Simulation summary

MACE-MPA-0 (machine-learned potential) predicts that KSbS2 in C2/c, no. 15 has a formation energy of -0.75 eV/atom. WC gives an oxygen dopant on a nitrogen site (site 3 of 3) in Zr6CN5 in Cmmm, no. 65 (with 20% oxygen) a DOS near EF (about ±0.4 eV) of 0.340 states/eV per atom. DFT (PBEsol) predicts that the (001) Ba2BiSb2 surface in Immm, no. 71 (15.0-Å-thick slab) has a WF of 1.50 eV. r²SCAN+D4 gives the (11-20) Al2NP surface in P3m1, no. 156 (8.7-Å-thick slab) a conduction band minimum below the vacuum level of 3.75 eV.